Simulation summary

When ZrOsSi (P-62m) (on the lattice of ZrOsGe) is calculated with r2SCAN meta-GGA, the electronic density of states near the Fermi level (within about 0.2 eV) is 0.443 states/eV per atom.
When Cu2NiPbO4 (P2/m) is calculated with DFT (PBEsol) (remark: not the ground state), the electronic density of states near the Fermi level (within about 0.2 eV) is 0.205 states/eV per atom, the spin polarization near the Fermi level is 69.76 %, the polycrystalline shear modulus in the Voigt-Reuss-Hill approximation is 33.70 GPa, the polycrystalline Young's modulus (Hill) is 92.62 GPa, the maximum atom-resolved spin moment is 1.444 Bohr magnetons and the Hill-averaged Poisson ratio is 0.374.